Barium on the indium site in InAl7N8 (Cm) (alloy with an ordered atomic arrangement) was studied in HSE06 hybrid DFT (remark: a charge may not be stable; not checked against measurements), where its q_max (stable charge states) equals 3 e.
Within HSE06 hybrid DFT, the magnesium interstitial in InAl3As4 (P-43m) (alloy with an ordered atomic arrangement) (remark: a further charge may be stable; a lower state may be missing; this method missed its lab check) is found to have a q_max (stable charge states) of 2 e.
Molybdenum on the magnesium site in MgZn7Se8 (F-43m) (alloy with an ordered atomic arrangement) was studied in HSE06 hybrid DFT, where its q_max (stable charge states) equals 2 e and its lowest value of q among the stable charge states equals 0.00 e.
Within r2SCAN+rVV10 with HSE06 band edges, sulfur on the arsenic site in Al4Sb3As (P-43m) (alloy with an ordered atomic arrangement) (remark: this method missed its lab check) is found to have a q_max (stable charge states) of 1 e and a lowest value of q among the stable charge states of 0.00 e.
Within HSE06 hybrid DFT, lithium on the cadmium site in cubic cadmium telluride (remark: not checked against measurements) is found to have a q_max (stable charge states) of 0.00 e and a lowest value of q among the stable charge states of -1 e.